| Formula | Symmetry | System | Method | Remark | Result |
|---|---|---|---|---|---|
| anatase titanium dioxide | - | iron substitutional on titanium, net spin 4 μB at charge 0 and 5 μB at charge -1 | HISS | the host also self-traps holes; from an extrapolated curve; such barriers missed their lab check, and real ones can be far lower | classical capture barrier from the configuration-coordinate curves (hole capture at charge -1) 0.00 eV |
| m-hafnium oxide | - | complex formed by a barium substitutional on hafnium and an interstitial hydrogen atom, net spin 1 μB at charge 0 and 0 μB at charge -1, in a metastable form at charge -1 | r²SCAN | one charge is never the lowest (negative U); such barriers missed their lab check, and real ones can be far lower | classical capture barrier from the configuration-coordinate curves (electron capture at charge 0) 0.94 eV |
| bixbyite In2O3 | Ia-3 | interstitial N, net spin 0 μB at charge +3 and 1 μB at charge +2 | HISS | one vibration describes it poorly; the host also self-traps holes; such barriers missed their lab check, and real ones can be far lower | classical capture barrier from the configuration-coordinate curves (hole capture at charge +2) 0.01 eV; Marcus capture barrier (hole capture at charge +2) 0.01 eV |
| HZO | #7 | complex formed by an yttrium substitutional on zirconium and an interstitial hydrogen atom, net spin 1 μB at charge +1 and 0 μB at charge 0, in a metastable form at charge 0 | HSE | the same atoms are lower as another defect; the host also self-traps holes; from an extrapolated curve; such barriers missed their lab check, and real ones can be far lower | classical capture barrier from the configuration-coordinate curves (hole capture at charge 0) 0.08 eV; Marcus capture barrier (hole capture at charge 0) 0.10 eV |
| sapphire (alumina) | - | chlorine substitutional on oxygen, net spin 1 μB at charge 0 and 0 μB at charge -1 | DD-r²SCAN | one charge is never the lowest (negative U); such barriers missed their lab check, and real ones can be far lower | classical capture barrier from the configuration-coordinate curves (electron capture at charge 0) 0.01 eV; Marcus capture barrier (electron capture at charge 0) 0.01 eV |
| β-Ga2O3 | C2/m | S on O's site next to a vacancy of Ga, on the Ga site with 4 O neighbours at a mean 1.84 Å and the O site with 3 Ga neighbours at a mean 1.91 Å, net spin 1 μB at charge -2 and 0 μB at charge -3 | r²SCAN | one charge is never the lowest (negative U); the host also self-traps holes; from an extrapolated curve; such barriers missed their lab check, and real ones can be far lower | classical capture barrier from the configuration-coordinate curves (hole capture at charge -3) 0.72 eV |
| magnesium oxide | - | silver substitutional on magnesium, net spin 2 μB at charge +1 and 1 μB at charge 0 | HSE | such barriers missed their lab check, and real ones can be far lower | classical capture barrier from the configuration-coordinate curves (hole capture at charge 0) 0.09 eV; Marcus capture barrier (hole capture at charge 0) 0.06 eV |
| tetragonal SrTiO3 | I4/mcm | Zn on Ti's site, net spin 1 μB at charge -1 and 0 μB at charge -2 | HISS | one charge is never the lowest (negative U); depends on the cell's size; may include a distortion of the host itself; such barriers missed their lab check, and real ones can be far lower | classical capture barrier from the configuration-coordinate curves (electron capture at charge -1) 0.78 eV; classical capture barrier from the configuration-coordinate curves (hole capture at charge -2) 0.09 eV |
| wurtzite GaN | P63mc | Li on Ga's site next to S on N's site, net spin 1 μB at charge 0 and 0 μB at charge -1 | DD-r²SCAN | the carrier changes its orbital on the way; from an extrapolated curve; such barriers missed their lab check, and real ones can be far lower | classical capture barrier from the configuration-coordinate curves (hole capture at charge -1) 0.09 eV |
| IGZO | #10 | complex formed by interstitial oxygen and interstitial oxygen, with its cations ordered, net spin 1 μB at charge +1 and 0 μB at charge 0 | HISS | one charge is never the lowest (negative U); the pair isn't bound at some charges; one vibration describes it poorly; the carrier changes its orbital on the way; such barriers missed their lab check, and real ones can be far lower | classical capture barrier from the configuration-coordinate curves (electron capture at charge +1) 0.34 eV; Marcus capture barrier (electron capture at charge +1) 0.20 eV; Marcus capture barrier (hole capture at charge 0) 0.05 eV |
| zinc oxide | - | rhenium substitutional on zinc, net spin 1 μB at charge +4 and 2 μB at charge +3 | r²SCAN | an unsure charge correction; one charge would lose its carrier to a band; from an extrapolated curve; such barriers missed their lab check, and real ones can be far lower | classical capture barrier from the configuration-coordinate curves (electron capture at charge +4) 0.26 eV; Marcus capture barrier (electron capture at charge +4) 0.34 eV; Marcus capture barrier (hole capture at charge +3) 0.59 eV |
| gallium antimonide | - | copper substitutional on gallium, net spin 1 μB at charge -1 and 0 μB at charge -2 | HSE | depends on the cell's size; such barriers missed their lab check, and real ones can be far lower | classical capture barrier from the configuration-coordinate curves (electron capture at charge -1) 0.85 eV; Marcus capture barrier (electron capture at charge -1) 1.76 eV; Marcus capture barrier (hole capture at charge -2) 0.28 eV |